When unstrained KMnCl3 (orthorhombic, Pnma) is measured, the ordered moment is 3.78 μB (for Mn, 1.4 K). HSE06 gives cubic potassium manganese chloride (biaxially strained by -3% in the (111) plane) a highest spin moment of any atom of 4.547 μ_B, an elastic strain energy of 8.930 meV atom⁻¹ and an average in-plane normal stress (+ tensile, − compressive) of -1.930 GPa.
rVV10 gives triclinic C22H2F10O2Se3 in #2 a K0 of 12 GPa.
rSCAN predicts that cubic CaZrIrAl in #216 has a volume per atom of 18.1 Å3/atom.
PBEsol+D3(BJ) gives monoclinic C10H6Tl2F4N4 in #12 (under 2 GPa) (remark: doubtful) a mh* (harmonic average over directions) of 2.157 mₑ.
PBEsol+D3(BJ) predicts that orthorhombic BaAu in #62 (uniaxial [010] strain of +1.5%) has a calculated bandgap energy of 0.00 eV.
TASK gives Sc2ZrTaN4 in P2/m (+2.25% uniaxial strain along [001]) an electronic DOS in a window of about ±0.2 eV centered on the Fermi energy of 0.254 states/eV per atom.
HSE06 predicts that monoclinic Ca3LaRh4Sn8 in #8 (under 3 GPa) has a calculated bandgap energy of 0.00 eV.
PBEsol+DMFT gives tetragonal MoP (molybdenum phosphide) in #109 a long-time d-shell moment in the paramagnet (maximum over sites) of 0.095 μ_B, an instantaneous d-shell moment (maximum over sites) of 1.722 μ_B and a quasiparticle mass enhancement 1/Z of 1.110.
rVV10 gives monoclinic Bi2GaSbTe6 in #8 (remark: doubtful: the gap is so narrow that the bands may be crossed or inverted) a calculated bandgap energy of 0.04 eV.
MS0 gives hexagonal YNiIn in #194 an electronic DOS in a window of about ±0.2 eV centered on the Fermi energy of 0.642 states/eV per atom.
PBEsol+DMFT predicts that orthorhombic MnFeCo2Ni4 in #25 has a long-time d-shell moment in the paramagnet (maximum over sites) of 3.425 μ_B and an instantaneous d-shell moment (maximum over sites) of 3.610 μ_B.
PBEsol gives cubic Ba2CoPO6 in #225 (nonmagnetic calculation) a volume per atom of 11.2 Å3/atom.
SevenNet-l3i5 (machine-learned potential) gives monoclinic RuPd2NiSi4 in #6 an arithmetic mean of the Voigt and Reuss shear moduli of 44.61 GPa, an isotropic Young's modulus in the Voigt–Reuss–Hill (VRH) scheme of 122.9 GPa, a Poisson's ratio (Voigt–Reuss–Hill average) of 0.378, a longitudinal wave velocity of the polycrystalline aggregate of 5.636 km s⁻¹, a transverse wave speed cT in a polycrystalline solid of 2.498 km s⁻¹ and a Debye temperature derived from elastic moduli of 347.6 K.
LDA predicts that rhombohedral Sr3Nb2O8 in #166 has a calculated min. direct gap of 4.133 eV.
PBEsol predicts that Ge3Si3N8 in R3 (+1.5% biaxial strain in the (0001) plane, other dimensions held) has an elastic strain energy of 7.999 meV atom⁻¹ and an average in-plane normal stress (+ tensile, − compressive) of 8.065 GPa.
sX-LDA gives HfTaNb in P3m1 an electronic DOS in a window of about ±0.2 eV centered on the Fermi energy of 1.097 states/eV per atom and a Fermi velocity averaged over the Fermi surface of 3.584 10⁵ m/s.